crystal, symmetry, case, functional, result
HAsTe3, R-3, -, PBE+D3(BJ), D(E) averaged from about 0.2 eV below to about 0.2 eV above E_F 0.460 states/eV per atom
ordered Zr₀.₅Hf₀.₅Si₀.₅Ge₀.₅, "Pm, #6", keeping the ZrTiSiGe lattice, RPBE, D(E) averaged from about 0.2 eV below to about 0.2 eV above E_F 0.212 states/eV per atom
TiCuAl₂, "R3m, #160", -, DFT-PBE, "D(E) averaged from about 0.2 eV below to about 0.2 eV above E_F 0.605 states/eV per atom; mean carrier speed at the Fermi energy 3.114 10⁵ m/s; intraband plasma frequency ω_p (isotropic average) 3.979 eV; bare in-plane plasma frequency ω_p,ab 4.583 eV; orientation-averaged ρλ product 15.17 10⁻¹⁶ Ω m²; in-plane ρλ product 12.19 10⁻¹⁶ Ω m²"
WPtS₂Se₂, "C2/m, #12", at 1 GPa, rVV10, D(E) averaged from about 0.2 eV below to about 0.2 eV above E_F 0.484 states/eV per atom
ThCr2B6, Immm, -, DFT-PBEsol, D(E) averaged from about 0.2 eV below to about 0.2 eV above E_F 0.350 states/eV per atom
TiSnS₃Se, -, "sheet, biaxial strain ε_∥ = +1%", DFT (LDA), "D(E) averaged from about 0.2 eV below to about 0.2 eV above E_F 0.194 states/eV per atom; strain energy E_s 1.433 meV/atom; average in-plane stress σ_2D (+ tensile, − compressive) 0.838 N/m"
ordered Hf₀.₂₅Ti₀.₇₅Si₀.₇₅Ge₀.₂₅, "Pm, #6", -, rev-vdW-DF2, D(E) averaged from about 0.2 eV below to about 0.2 eV above E_F 0.307 states/eV per atom
Cu₂SeP, "R3̄m, #166", -, DFT-PBE, D(E) averaged from about 0.2 eV below to about 0.2 eV above E_F 0.565 states/eV per atom; mean carrier speed at the Fermi energy 6.908 10⁵ m/s